Computed values

SnSi3Ge4 (space group Cc)
functional: r²SCAN
energy relative to the Cm order with 42% unlike pairs: -5.331 meV/atom